Simulation summary

Calculations on a neutral N interstitial in ZrNb2MoN4 (space group P3m1) (32-atom cell) with LDA yield a density of states N(E) averaged over approximately EF ± 0.4 eV of 0.333 states/eV per atom.
Calculations on a (110)-oriented surface of Ag2BiSbSe4 (space group Imma) (11.4 Å film) with PBEsol yield an IP of 4.51 eV.
Calculations on a (101)-oriented surface of LaO4Ta (space group I41/a) (14.6 Å film) with PBEsol yield a theoretical bandgap energy of 4.15 eV.
With SG4, we obtain for a (10-10)-oriented surface of Au6Ba2Ge3 (space group P-62m) (20.5 Å film) a workfunction of 3.06 eV.
Calculations on Si2C (space group I41/amd) with HSE06 yield a theoretical bandgap energy of 0.00 eV.
Calculations on a (11-20)-oriented surface of CHfNTa (space group R-3m) (6.3 Å film) with HSE06 yield a theoretical bandgap energy of 0.00 eV.
Calculations on Te substituting for Se in Mg6S5Se (space group C2/m) (1 in 6) with HSE06 yield a cell length a of 6.440 Å, a length of lattice vector b of 11.15 Å, a lattice constant c of 6.434 Å, a mean distance between the dopant and its 6 nearest neighbours of 2.784 Å and a relative change in volume per atom of 0.884 %.
With PET-OMat-S (machine-learned potential), we obtain for Co6Fe5Ge (space group Immm) a Debye temperature from elastic constants of 439.2 K.
Calculations on ordered In0.6Ga0.4P0.6Sb0.4 (space group Cm) with PET-OMat-S (machine-learned potential) yield an atomic volume of 27.6 Å³/atom.
With HSEsol, we obtain for Ti2In3 (space group P4/m) a density of states N(E) averaged over approximately EF ± 0.2 eV of 0.449 states/eV per atom.
With r2SCAN, we obtain for neutral V_Sc (site 4 of 4) in Al2InN7Sc4 (space group Cm) (42-atom cell) an average nearest-neighbor outward relaxation at the defect site of 0.131 Å and a largest host-atom relaxation distance of 0.221 Å.
With r²SCAN+D3(BJ), we obtain for Mn2NbS6 (space group C2/m) an atomic volume of 18.5 Å³/atom.
Calculations on a sheet of SnS (space group Cmc21) (5 layers) with HISS yield an electron affinity of 3.28 eV. Experiment gives SnS (Pnma) an electron affinity of 3.65 eV (single crystal, 300 K, XPS and IPES).
With r2SCAN, we obtain for a (110)-oriented surface of Ru3Ti5 (space group P4/mmm) (8.6 Å film) a mean NN distance of 2.541 Å, a film thickness t from the outermost nuclear positions of 6.501 Å and a smallest interatomic separation of 2.512 Å.
With PBEsol, we obtain for BaFeTeO6 (space group P312) (remark: doubtful) a wavenumber of the lowest-lying optical phonon at the Brillouin zone centre (negative if imaginary) of 90.77 cm-1.
With PBEsol, we obtain for the (001) surface of ZrNb2Mo2 (space group Cmcm) (9.3 Å film) a workfunction of 4.51 eV.
Calculations on InNi3RuSi7 (space group Cmc21) (far pair) with HSE06 (remark: doubtful: it includes the strain energy of another functional's geometry) yield a pair interaction energy (negative = attractive) of -0.180 eV.
Calculations on MnPb2Zr6 (space group P-62m) with PBEsol yield a B0 of 107 GPa.
With PET-OMat-S (machine-learned potential), we obtain for neutral Cd_Te (site 4 of 6) in ordered CdSe0.25Te0.75 (space group Pm) (32-atom cell, from the pure elements) a formation enthalpy of 2.48 eV.
With PBEsol, we obtain for a (110)-oriented surface of NiSbTe (space group P213) (8.9 Å film) a density of states N(E) averaged over approximately EF ± 0.2 eV of 0.467 states/eV per atom.
With r2SCAN, we obtain for a (001)-oriented surface of Au3Cu (space group Pmmn) (9.8 Å film) a workfunction of 5.04 eV.
With LDA, we obtain for a (10-10)-oriented surface of CNb2 (space group P-3m1) (13.5 Å film) a theoretical bandgap energy of 0.00 eV. In experiments on bulk NbC0.5 (alloy, orthorhombic), the band gap is 0 eV (a metal, no gap).
With r²SCAN+D3(BJ), we obtain for As substituting for Te in Ga2TeSe (space group P-6m2) (1 in 8) (remark: doubtful: the moment doesn't fit the electron count, so bands are partly filled on this k-mesh) a net μ_spin per cell of 0.556 μB and a largest local magnetic moment (spin contribution) of 0.053 μB.
Calculations on a (110)-oriented surface of AlIr2SbTa2 (space group I-42d) (4.3 Å film) with TASK yield a workfunction of 3.98 eV.